Calculated properties

## H_i at the C49-TiSi2(021)/Si(110) interface, incorporated dose: 0.6x10^14 at/cm2
r²SCAN results
remark: the contact is strongly strained; an idealized interface; this method failed its lab check
interface segregation energy E_seg with respect to bulk Si: -1.70 eV
dopant segregation energy, C49-TiSi2 bulk to interface: -1.03 eV

## CoSi2(001)/Si(001) interface containing a half-occupied Co plane, with Y substituted for Co, incorporated dose: 0.84x10^14 at/cm2
r²SCAN results
remark: another sort of site lies lower; the contact is strongly strained; an idealized interface; this method failed its lab check
E(solute at interface) − E(solute in bulk CoSi2): -3.90 eV

## Ge_Si substitutional impurity at the CoSi2(111)∥Si(111) interface, type-A orientation, incorporated dose: 1.95x10^14 at/cm2
r²SCAN results
remark: the contact is strongly strained; an idealized interface; this method failed its lab check
interface segregation energy E_seg with respect to bulk Si: -0.01 eV
E(solute at interface) − E(solute in bulk CoSi2): -0.65 eV
E(impurity in CoSi2) − E(impurity in Si): 0.64 eV

## Ti in place of Ni at the interface of NiGe(010) on Ge(001), 1.55×10¹⁴ per cm²
HSE06 results
remark: an idealized interface; the same calculation in r2SCAN failed its lab check
E(solute at interface) − E(solute in bulk NiGe): -0.97 eV

## PtSi(110)/Si0.5Ge0.5(111) interface with Al substituted for Ge or Si, incorporated dose: 0.63x10^14 at/cm2
r²SCAN results
remark: an idealized interface; this method failed its lab check
E(solute at interface) − E(solute in bulk Si0.5Ge0.5): -1.61 eV
E(solute at interface) − E(solute in bulk PtSi): 0.08 eV

## substitutional As on Ge or Si sites at the Si0.5Ge0.5/Ge(001) interface, incorporated dose: 1.55x10^14 at/cm2
r²SCAN results
remark: the alloy is an ordered stand-in
interface segregation energy E_seg with respect to bulk Ge: -0.15 eV
E(solute at interface) − E(solute in bulk Si0.5Ge0.5): 0.06 eV
E(impurity in Si0.5Ge0.5) − E(impurity in Ge): -0.21 eV

## Pb incorporated on Ge or Si sites at the boundary between the Ge layer and the underlying Si(001), incorporated dose: 1.69x10^14 at/cm2
r²SCAN results
interface segregation energy E_seg with respect to bulk Si: -0.08 eV
interface segregation energy E_seg with respect to bulk Ge: -0.01 eV
impurity energy in bulk germanium relative to bulk silicon: -0.08 eV
impurity-induced band-offset change (Ge minus Si): -0.02 eV

## Sb substituting for Si at the C54-TiSi2(311)/Si(111) interface, incorporated dose: 0.43x10^14 at/cm2
r²SCAN results
remark: the contact is strongly strained; the reference site may not be converged; an idealized interface; this method failed its lab check
interface segregation energy E_seg with respect to bulk Si: -0.79 eV
energy change on moving the dopant from bulk C54-phase TiSi2 to the interface: -0.55 eV

## PtSi(001)/Si(001), Cl interstitial at the interface, incorporated dose: 0.84x10^14 at/cm2
r²SCAN results
remark: another sort of site lies lower; an idealized interface; this method failed its lab check
interface segregation energy E_seg with respect to bulk Si: -3.17 eV
E(solute at interface) − E(solute in bulk PtSi): -4.56 eV
E(impurity in PtSi) − E(impurity in Si): 1.38 eV

## Te substituting for N at the Pt(311)/GaN(10-10) interface, incorporated dose: 2.02x10^14 at/cm2
HSE06 results
remark: the reference site may not be converged; a lone dopant may differ; an idealized interface; the same calculation in r2SCAN failed its lab check on Si and Ge
E(solute at interface) − E(solute in bulk GaN): -5.70 eV

## NiAl(001)/GaAs(001) interface with Te substituted for As, incorporated dose: 0.78x10^14 at/cm2
r²SCAN results
remark: the reference site may not be converged; an idealized interface; this method failed its lab check on Si and Ge
E(solute at interface) − E(solute in bulk GaAs): -0.90 eV

## Cd in place of Al, Ga or In at the interface of In0.5Al0.5As on In0.5Ga0.5As(001), 1.44×10¹⁴ per cm²
HSE06 results
E(solute at interface) − E(solute in bulk In0.5Ga0.5As): 0.02 eV
E(solute at interface) − E(solute in bulk In0.5Al0.5As): -0.11 eV
dopant energy in bulk In0.5Al0.5As relative to bulk In0.5Ga0.5As: 0.13 eV

## Ga in place of Ge or Si at the interface of Ti5Si3(0001) on Si0.5Ge0.5(111), 0.63×10¹⁴ per cm²
r²SCAN results
remark: another sort of site lies lower; the contact is strongly strained; an idealized interface; this method failed its lab check
E(solute at interface) − E(solute in bulk Si0.5Ge0.5): -0.67 eV
E(solute at interface) − E(solute in bulk Ti5Si3): -0.91 eV

## As in place of Si at the interface of WSi2(110) on Si(111), 0.49×10¹⁴ per cm²
r²SCAN results
remark: the contact is strongly strained; an idealized interface; this method failed its lab check
interface segregation energy E_seg with respect to bulk Si: -0.64 eV
E(solute at interface) − E(solute in bulk WSi2): -1.50 eV

## O_i at the Si/Si0.75Ge0.25(001) heterointerface, incorporated dose: 1.66x10^14 at/cm2
r²SCAN results
remark: the alloy is an ordered stand-in; a nearly equal site gives another shift
E(solute at interface) − E(solute in bulk Si0.75Ge0.25): 0.02 eV
interface segregation energy E_seg with respect to bulk Si: -0.03 eV
energy to move the impurity from the Si0.75Ge0.25 interior to the silicon interior: 0.05 eV
band offset shift (Si − Si0.75Ge0.25): -0.06 eV

## Tl incorporated on Ge or Si sites at the boundary between the Ge layer and the underlying Si(111), incorporated dose: 1.95x10^14 at/cm2
HSE06 results
interface segregation energy E_seg with respect to bulk Si: -0.37 eV
interface segregation energy E_seg with respect to bulk Ge: 0.06 eV
impurity energy in bulk germanium relative to bulk silicon: -0.43 eV

## MoSi2(001)/Si(110) interface with In substituted for Si, incorporated dose: 1.59x10^14 at/cm2
HSE06 results
remark: the contact is strongly strained; the reference site may not be converged; an idealized interface; the same calculation in r2SCAN failed its lab check
interface segregation energy E_seg with respect to bulk Si: -1.58 eV
E(solute at interface) − E(solute in bulk MoSi2): -2.16 eV
E(impurity in MoSi2) − E(impurity in Si): 0.58 eV

## interfacial boron impurity on silicon lattice sites, Pt2Si(001) on Si(001), incorporated dose: 1.69x10^14 at/cm2
r²SCAN results
remark: the contact is strongly strained; the reference site may not be converged; an idealized interface; this method failed its lab check
interface segregation energy E_seg with respect to bulk Si: -0.42 eV
E(solute at interface) − E(solute in bulk Pt2Si): -1.27 eV
E(impurity in Pt2Si) − E(impurity in Si): 0.85 eV

## MoSi2(110)/Si(001) interface with interstitial Cl, incorporated dose: 0.56x10^14 at/cm2
r²SCAN results
remark: another sort of site lies lower; an idealized interface; this method failed its lab check
interface segregation energy E_seg with respect to bulk Si: -2.37 eV
E(solute at interface) − E(solute in bulk MoSi2): -7.93 eV
change in the conduction-band Schottky barrier with dopant segregation (doped − undoped): 0.03 eV

## Ge/Si0.25Ge0.75(001) heterojunction with an interfacial Ge or Si atom replaced by Sn, incorporated dose: 0.79x10^14 at/cm2
r²SCAN results
remark: the alloy is an ordered stand-in
E(solute at interface) − E(solute in bulk Si0.25Ge0.75): 0.00 eV
interface segregation energy E_seg with respect to bulk Ge: -0.01 eV
band offset shift (Ge − Si0.25Ge0.75): 0.00 eV

## Ge_Al or Ge_Ga at the AlAs/GaAs(001) interface, incorporated dose: 0.78x10^14 at/cm2
r²SCAN results
E(solute at interface) − E(solute in bulk GaAs): 0.04 eV
E(solute at interface) − E(solute in bulk AlAs): -0.01 eV

## lanthanum substitution for nickel at the NiGe(101)/Ge(111) interface, incorporated dose: 0.9x10^14 at/cm2
r²SCAN results
remark: another sort of site lies lower; an idealized interface; this method failed its lab check
E(solute at interface) − E(solute in bulk NiGe): -4.04 eV
change in the conduction-band Schottky barrier with dopant segregation (doped − undoped): -0.01 eV

## O_i at the C49-TiSi2(010)/Si(001) interface, incorporated dose: 1.69x10^14 at/cm2
HSE06 results
remark: another sort of site lies lower; the contact is strongly strained; an idealized interface; the same calculation in r2SCAN failed its lab check
interface segregation energy E_seg with respect to bulk Si: -0.84 eV
dopant segregation energy, C49-TiSi2 bulk to interface: -3.28 eV
partitioning energy of the impurity between C49-TiSi2 and Si, referenced to bulk Si: 2.45 eV

## Si0.5Ge0.5/Si(001) heterojunction with As on an interfacial Ge or Si site, incorporated dose: 1.69x10^14 at/cm2
r²SCAN results
remark: the alloy is an ordered stand-in
interface segregation energy E_seg with respect to bulk Si: 0.01 eV
E(solute at interface) − E(solute in bulk Si0.5Ge0.5): -0.08 eV
E(impurity in Si0.5Ge0.5) − E(impurity in Si): 0.09 eV

## C in place of As or P at the interface of In0.5Ga0.5As on InP(001), 0.72×10¹⁴ per cm²
r²SCAN results
E(solute at interface) − E(solute in bulk InP): -0.24 eV
E(solute at interface) − E(solute in bulk In0.5Ga0.5As): 0.07 eV

## Nb in place of Ti at the interface of C49-TiSi2(010) on Si0.5Ge0.5(001), 1.62×10¹⁴ per cm²
HSE06 results
remark: an idealized interface; the same calculation in r2SCAN failed its lab check
dopant segregation energy, C49-TiSi2 bulk to interface: -0.31 eV
change in the conduction-band Schottky barrier with dopant segregation (doped − undoped): 0.04 eV

## substitutional Al at the SiO2/Si(001) interface, Si site, rough interface model, incorporated dose: 1.69x10^14 at/cm2
r²SCAN results
remark: a nearly equal site gives another shift; an idealized interface; this method failed its lab check
interface segregation energy E_seg with respect to bulk Si: -0.93 eV

## Sc in place of Al or Ga at the interface of Al0.5Ga0.5As on GaAs(001), 1.56×10¹⁴ per cm²
r²SCAN results
E(solute at interface) − E(solute in bulk GaAs): -0.10 eV
E(solute at interface) − E(solute in bulk Al0.5Ga0.5As): 0.04 eV
dopant energy in bulk Al0.5Ga0.5As relative to bulk GaAs: -0.13 eV
change in the band offsets of Al0.5Ga0.5As relative to GaAs: 0.02 eV

## S_As or S_P at the In0.5Al0.5As/InP(001) interface, incorporated dose: 1.43x10^14 at/cm2
r²SCAN results
E(solute at interface) − E(solute in bulk InP): 0.00 eV
E(solute at interface) − E(solute in bulk In0.5Al0.5As): -0.07 eV
dopant energy in bulk In0.5Al0.5As relative to bulk InP: 0.07 eV

## Sc3Si5(11-20)/Si(001) interface with Te substituted for Si, incorporated dose: 1.12x10^14 at/cm2
HSE06 results
remark: a lone dopant may differ; an idealized interface; the same calculation in r2SCAN failed its lab check
interface segregation energy E_seg with respect to bulk Si: -2.53 eV
E(solute at interface) − E(solute in bulk Sc3Si5): -0.39 eV
E(impurity in Sc3Si5) − E(impurity in Si): -2.14 eV
change in the conduction-band Schottky barrier with dopant segregation (doped − undoped): 0.02 eV

## Si0.5Ge0.5/Si(110) heterojunction with C on an interfacial Ge or Si site, incorporated dose: 0.6x10^14 at/cm2
r²SCAN results
remark: the alloy is an ordered stand-in
interface segregation energy E_seg with respect to bulk Si: -0.08 eV
E(solute at interface) − E(solute in bulk Si0.5Ge0.5): -0.15 eV
band offset shift (Si0.5Ge0.5 − Si): 0.00 eV

## Ga-for-Si substitution at the graded interface of SiO2 with (001)-oriented Si, incorporated dose: 1.69x10^14 at/cm2
r²SCAN results
remark: an idealized interface; this method failed its lab check
interface segregation energy E_seg with respect to bulk Si: -0.09 eV